DFT results

r2SCAN meta-GGA run on Ni₄B₃ (C2/c) finished: E_form = -0.28 eV atom⁻¹ [measured: Ni4B3 (orthorhombic, Pnma): formation enthalpy -179.1 kJ/mol (298 K)]
r2SCAN meta-GGA run on PdLaGe₃ (I4mm) finished: volume per atom = 20.3 Å³ per atom
r²SCAN+rVV10 run on BaPdAs (P63/mmc) finished: computed electronic band gap = 0.00 eV
RPBE run on Cu₄La₃Ge₄(121) slab (Immm) finished: RPBE energy barrier for dissociative chemisorption of H₂(g) = 0.25 eV, RPBE transition-state energy for H₂ dissociation = 0.25 eV